Rh12RuMn3 [P4/mmm, #123]
functional: DFT-r2SCAN
NN Rh–Rh separation: 2.67 Å
nearest-neighbour Ru–Rh distance: 2.67 Å
nearest-neighbour Mn–Rh distance: 2.68 Å

Sr3BiN [Pm-3m]
functional: r2SCAN+rVV10
nearest-neighbour Sr–N distance: 2.60 Å
nearest-neighbour Sr–Bi distance: 3.68 Å

Co6MgAs2P2 [Amm2, #38]
functional: DFT-r2SCAN
nearest-neighbour Co–P distance: 2.16 Å
nearest-neighbour Co–As distance: 2.26 Å
nearest-neighbour Mg–P distance: 2.70 Å

TaNa5S4Cl2 [Amm2, #38]
functional: r2SCAN+rVV10
nearest-neighbour Ta–S distance: 2.28 Å
nearest-neighbour Na–Cl distance: 2.62 Å